Computed values

compound, case, theory, remark, result
"IrF₆ + Al(N(CH₃)₂)3 → Ir(N(CH₃)₂)F₅ + Al(N(CH₃)₂)2F (ligand exchange, gas phase)", -, ωB97X-D3(BJ), spin-contaminated, reaction entropy change ΔS at 298 K and a pressure of 1 bar 36.4 J/(mol K); zero-point energy correction to the reaction enthalpy -4.2 kJ/mol
the aqueous cleavage of the Si-O bond of SiF3-OSiH3 (a cluster model of SiO2) by water, "6 further explicit waters, in pure water, associative path", PBE0-D3(BJ)/SMD//B3LYP-D4, "this method missed its lab check; rough, as its top isn't a saddle", ΔG‡ at 25 °C (maximum rise in G from the reactants or any prior on- or off-path minimum) 27.7 kJ/mol; lg(k/s⁻¹) per bond from Eyring theory in pure H2O at 25 °C 7.9